First-principles data

r2SCAN+D3(BJ) run on In7GaTe4Se4 (space group Pm), +2% uniaxial strain along [100], other dimensions held finished: ⟨dNN⟩ = 2.693 Å, min. Ga–1NN distance = 2.526 Å, longest Ga bond length in the first coordination shell = 2.641 Å
PBE+U run on Ba₂YFe₃O₇ (space group C2/m) finished: mean atomic volume = 14 Å^3/atom